Calculated properties

Within HSE06 on r²SCAN geometries, an H atom (neighbours Ga at 1.73 Å (which has 4 O), In at 2.05 Å (4 O); nearest O at 2.45 and 2.50 Å) at an O vacancy holding one H (charge 0; as H on metal; the missing O was bonded to 1 In, 1 Ga and 1 Zn; nearest metals Ga at 1.9 Å, Zn at 1.9 Å, In at 2.5 Å, Ga at 2.6 Å and In at 2.9 Å) in amorphous InGaZnO4 (a-InGaZnO4) (remark: a learned potential made the glass; it may ionize in a larger cell; this form is never the stable one in HSE06) is found to have an atomic s spin population ρs in the PAW sphere of 0.010 electrons.

Within HSE06 on r²SCAN geometries, a Ga atom (neighbours O at 1.84, 1.85, 1.88 and 1.89 Å; nearest metal In at 3.18 Å; 4.6 Å from the defect) at an O vacancy with one H 2.1 Å away (charge 0; as H on metal; the missing O was bonded to 3 Ga; the metals nearest to the vacant site are Ga at 1.7 Å, Ga at 2.2 Å, Ga at 2.4 Å, Ga at 3.2 Å and Ga at 3.4 Å) in amorphous In-Ga oxide (In:Ga = 1:5) (remark: a learned potential made the glass; this form is never the stable one in HSE06) is found to have an atomic s spin population ρs in the PAW sphere of 0.003 electrons, an on-site p spin magnetisation within the PAW radius of 0.002 electrons and a nd↑ − nd↓ in the atom's PAW sphere of 0.001 electrons.

Within r²SCAN, an O atom (neighbours Ga at 1.88 Å (which has 4 O), Ga at 1.91 Å (3 O), Ga at 1.95 Å (4 O); 2.7 Å from the defect) at an O vacancy holding one H (charge 0; as H on metal; the missing O was bonded to 3 Ga; nearest metals Ga at 1.9 Å, Ga at 2.1 Å, Ga at 2.1 Å, Ga at 3.1 Å and Ga at 3.6 Å) in amorphous Ga2O3 (a-Ga2O3) (remark: a learned potential made the glass; this form is never the stable one in HSE06) is found to have an atomic s spin population ρs in the PAW sphere of 0.014 electrons and an on-site p spin magnetisation within the PAW radius of 0.038 electrons.

Within LAK on r²SCAN geometries, a Ga atom (neighbours O at 1.85, 1.88 and 1.89 Å; H at 1.60 Å; nearest metal In at 3.04 Å; 1.6 Å from the defect) at an O vacancy holding one H (charge 0; as H on metal; the missing O was bonded to 2 Ga and 1 Zn; nearest metals Ga at 1.8 Å, Ga at 1.9 Å, Zn at 2.1 Å, Zn at 3.5 Å and In at 3.7 Å) in amorphous In-Ga-Zn oxide (In:Ga:Zn = 1:4:1) (remark: a learned potential made the glass; it may ionize in a larger cell; this form is never the stable one in HSE06) is found to have an atomic s spin population ρs in the PAW sphere of 0.067 electrons, an on-site p spin magnetisation within the PAW radius of 0.051 electrons and a nd↑ − nd↓ in the atom's PAW sphere of 0.000 electrons.

An In atom (neighbours O at 2.06, 2.13, 2.14, 2.19, 2.26 and 2.53 Å; nearest metal Ga at 3.07 Å; 4.97 Å from the defect) at an O vacancy with one H 4.0 Å away (charge 0; as H on metal; the missing O was bonded to 2 In and 2 Ga; the metals nearest to the vacant site are In at 1.7 Å, Zn at 1.8 Å, Ga at 2.2 Å, Ga at 3.2 Å and Ga at 3.6 Å) in amorphous mixed oxide of indium, gallium and zinc in the atomic proportions 2:3:1 was studied in r²SCAN (remark: a learned potential made the glass; it may ionize in a larger cell; this form is never the stable one in HSE06), where its atomic s spin population ρs in the PAW sphere equals 0.004 electrons, its on-site p spin magnetisation within the PAW radius equals 0.001 electrons and its nd↑ − nd↓ in the atom's PAW sphere equals 0.000 electrons.

An In atom (neighbours O at 2.10, 2.15, 2.16 and 2.23 Å; H at 1.86 Å; nearest metal Zn at 3.10 Å; 1.86 Å from the defect) at an O vacancy holding one H (charge 0; as H on metal; the missing O was bonded to 3 In; nearest metals In at 2.1 Å, In at 2.1 Å, In at 2.2 Å, In at 3.1 Å and Zn at 3.5 Å) in amorphous In-Zn-O with In:Zn = 5:1 was studied in r²SCAN (remark: a learned potential made the glass; the structure isn't a minimum in HSE06; it may ionize in a larger cell; this form is never the stable one in HSE06), where its atomic s spin population ρs in the PAW sphere equals 0.008 electrons, its on-site p spin magnetisation within the PAW radius equals 0.010 electrons and its nd↑ − nd↓ in the atom's PAW sphere equals 0.002 electrons.

A Ga atom (neighbours O at 1.88, 1.93, 2.04 and 2.19 Å; H at 1.71 Å; nearest metal Ga at 2.67 Å; 1.71 Å from the defect) at an O vacancy holding one H (charge 0; as H on metal; the missing O was bonded to 2 Ga and 1 Zn; nearest metals Ga at 1.8 Å, Zn at 2.0 Å, Ga at 2.2 Å, Ga at 2.6 Å and Ga at 2.8 Å) in amorphous Ga-Zn-O with Ga:Zn = 5:1 was studied in HSE06 on r²SCAN geometries (remark: a learned potential made the glass; it may ionize in a larger cell; this form is never the stable one in HSE06), where its atomic s spin population ρs in the PAW sphere equals 0.022 electrons, its on-site p spin magnetisation within the PAW radius equals 0.024 electrons and its nd↑ − nd↓ in the atom's PAW sphere equals 0.014 electrons.

Within HSE06 on r²SCAN geometries, an O atom (neighbours Ga at 1.85 Å (which has 2 O), Zn at 1.96 Å (4 O), Zn at 2.02 Å (4 O); 3.02 Å from the defect) at an O vacancy holding one H (charge 0; as H on metal; the missing O was bonded to 2 Ga and 1 Zn; nearest metals Zn at 1.7 Å, Ga at 2.1 Å, Ga at 2.5 Å, Ga at 3.0 Å and Ga at 3.2 Å) in amorphous Ga-Zn-O with Ga:Zn = 2:1 (remark: a learned potential made the glass; it may ionize in a larger cell; this form is never the stable one in HSE06) is found to have an atomic s spin population ρs in the PAW sphere of 0.009 electrons and an on-site p spin magnetisation within the PAW radius of 0.073 electrons.

An O atom (neighbours Ga at 1.83 Å (which has 4 O), In at 2.10 Å (2 O), In at 2.12 Å (6 O); 3.21 Å from the defect) at an O vacancy holding one H (charge 0; as H on metal; the missing O was bonded to 1 In, 1 Ga and 1 Zn; nearest metals Ga at 1.7 Å, Zn at 1.9 Å, In at 2.5 Å, In at 3.7 Å and In at 3.9 Å) in amorphous mixed oxide of indium, gallium and zinc in the atomic proportions 2:1:1 was studied in LAK on r²SCAN geometries (remark: a learned potential made the glass; it may ionize in a larger cell; this form is never the stable one in HSE06), where its atomic s spin population ρs in the PAW sphere equals 0.006 electrons and its on-site p spin magnetisation within the PAW radius equals 0.041 electrons.

Within HSE06 on r²SCAN geometries, a Zn atom (neighbours O at 1.89, 1.94 and 1.98 Å; nearest metal Zn at 2.65 Å; 1.91 Å from the defect) at an O vacancy holding one H (charge 0; as H on metal; the missing O was bonded to 4 Zn; nearest metals Zn at 1.9 Å, Zn at 2.0 Å, Zn at 2.1 Å, Zn at 2.4 Å and Zn at 3.6 Å) in amorphous Ga-Zn-O with Ga:Zn = 1:5 (remark: a learned potential made the glass; this form is never the stable one in HSE06) is found to have an atomic s spin population ρs in the PAW sphere of 0.042 electrons, an on-site p spin magnetisation within the PAW radius of 0.051 electrons and a nd↑ − nd↓ in the atom's PAW sphere of 0.013 electrons.

Within HSE06 on r²SCAN geometries, an H atom (neighbours Ga at 1.64 Å (which has 4 O), Zn at 1.73 Å (4 O); nearest O at 2.48 and 2.54 Å) at an O vacancy with one H 2.9 Å away (charge 0; as H on metal; the missing O was bonded to 1 Ga and 3 Zn; the metals nearest to the vacant site are Zn at 1.7 Å, Zn at 1.9 Å, Ga at 3.4 Å, Zn at 3.4 Å and Ga at 3.6 Å) in amorphous Ga-Zn-O with Ga:Zn = 1:2 (remark: a learned potential made the glass; this form is never the stable one in HSE06) is found to have an atomic s spin population ρs in the PAW sphere of 0.002 electrons.